DFT results

* cubic Y2O3 (No. 206), B_{i} defect, at the global minimum of its migration energy profile: DFT-r2SCAN (remark: a rival form or path lies close; an unsure charge correction; not checked against measurements) relaxation volume at charge +3, Fermi level at the top of the valence band 11.9 Å³, relaxation volume in charge state +3 with the Fermi level at the conduction band minimum 25.0 Å³
* zinc-blende InP (F-43m), O on P's site next to O on P's site, in its lowest form at each charge: DFT-HSE06 relaxation volume at charge +2, Fermi level at the top of the valence band -19.4 Å³, relaxation volume in charge state +2 with the Fermi level at the conduction band minimum 8.9 Å³, lowest (most negative or least positive) strain derivative of the formation energy among defect orientations, (001) biaxial tension, charge state +2, Fermi level at the valence band maximum 65 meV/%, (dE_f/dε_∥)_max over orientations, (001) biaxial strain, tension positive, q = +2, EF = E_VBM 85 meV/%, strain derivative of the defect formation energy for uniaxial stress along [110] (tensile strain positive), charge state +2, EF at the VBM, minimum over defect orientations -26 meV/%, maximum strain derivative of the defect formation energy over orientations, uniaxial tension along [110], charge state +2, Fermi level at the VBM 90 meV/%
* diamond cubic Si, Ni_{Si} defect, lowest-energy configuration for each charge state: DFT-HSE06 (remark: the spin is unsure) relaxation volume at charge -1, Fermi level at the top of the valence band -7.4 Å³, relaxation volume in charge state -1 with the Fermi level at the conduction band minimum -4.5 Å³, lowest (most negative or least positive) strain derivative of the formation energy among defect orientations, (001) biaxial tension, charge state -1, Fermi level at the valence band maximum -66 meV/%, (dE_f/dε_∥)_max over orientations, (001) biaxial strain, tension positive, q = -1, EF = E_VBM 118 meV/%, strain derivative of the defect formation energy for uniaxial stress along [110] (tensile strain positive), charge state -1, EF at the VBM, minimum over defect orientations -72 meV/%, maximum strain derivative of the defect formation energy over orientations, uniaxial tension along [110], charge state -1, Fermi level at the VBM 55 meV/%
* Mo (No. 229), Be_{Mo} defect: DFT-PBEsol (remark: this method missed its lab check) defect relaxation volume -4.9 Å³, strain derivative of the formation energy under tensile biaxial strain in the (110) plane 93 meV/%, slope of defect formation energy vs. axial tensile strain, uniaxial stress in the [100] direction 42 meV/%
* bixbyite In2O3 (Ia-3), As on O's site, in its lowest form at each charge: DFT-r2SCAN (remark: not checked against measurements) relaxation volume at charge +1, Fermi level at the top of the valence band 18.2 Å³, relaxation volume in charge state +1 with the Fermi level at the conduction band minimum 23.6 Å³, lowest (most negative or least positive) strain derivative of the formation energy among defect orientations, (001) biaxial tension, charge state +1, Fermi level at the valence band maximum -296 meV/%, (dE_f/dε_∥)_max over orientations, (001) biaxial strain, tension positive, q = +1, EF = E_VBM -8 meV/%, strain derivative of the defect formation energy for uniaxial stress along [110] (tensile strain positive), charge state +1, EF at the VBM, minimum over defect orientations -143 meV/%, maximum strain derivative of the defect formation energy over orientations, uniaxial tension along [110], charge state +1, Fermi level at the VBM 32 meV/%
* wurtzite BeO (P63mc), vacancy of Be next to a vacancy of O, in its lowest form at each charge: DFT-r2SCAN (remark: not checked against measurements) relaxation volume at charge -2, Fermi level at the top of the valence band 2.2 Å³, relaxation volume in charge state -2 with the Fermi level at the conduction band minimum -13.6 Å³, dE_f/dε_∥ ((001) biaxial strain, tension positive, charge state -2, EF = E_VBM) -153 meV/%, dE_f/dε (uniaxial stress ∥ [100], tensile ε > 0, q = -2, EF = E_VBM) -58 meV/%
* beta-Si3N4 (P63/m), C on N's site next to P on Si's site, in its lowest form at each charge: DFT-HSE06 (remark: not checked against measurements) relaxation volume ΔV_rel of the 0 charge state 0.0 Å³, formation energy sensitivity to equibiaxial tensile strain in the (001) plane for the defect with charge 0, ∂E_form/∂ε 13 meV/%, strain sensitivity of the defect formation energy under [100] uniaxial tensile stress, signed minimum over orientations (q = 0) -21 meV/%, dE_f/dε for uniaxial stress ∥ [100] (ε > 0 in tension, q = 0, max. over orientations) 47 meV/%
* Rh (Fm-3m), interstitial Cl, most stable site, Cl next to 6 Rh: DFT-r2SCAN (remark: rough, from a coarse k-mesh) defect relaxation volume 20.7 Å³
* Cu2O (Pn-3m), Mg on Cu's site, in its lowest form at each charge: DFT-HSE06 (remark: not checked against measurements) relaxation volume ΔV_rel of the 0 charge state -7.8 Å³
* argutite (GeO2), Si_{i} defect, at the global minimum of its migration energy profile: DFT-HSE06 (remark: not checked against measurements) relaxation volume at charge +4, Fermi level at the top of the valence band 20.9 Å³, relaxation volume in charge state +4 with the Fermi level at the conduction band minimum 54.7 Å³
* fluorite-type NiSi2, v_{Si} defect: RPBE (remark: not checked against measurements) defect relaxation volume -8.2 Å³, strain derivative of the formation energy under tensile biaxial strain in the (001) plane 41 meV/%, slope of defect formation energy vs. axial tensile strain, uniaxial stress in the [100] direction 12 meV/%
* ordered Hf0.5Zr0.5O2 (No. 7), Co_{i} defect, atomically ordered alloy, minimum-energy site along the migration pathway: DFT-HSE06 (remark: a rival form or path lies close; not checked against measurements) relaxation volume at charge +3, Fermi level at the top of the valence band 16.9 Å³, relaxation volume in charge state +3 with the Fermi level at the conduction band minimum 22.1 Å³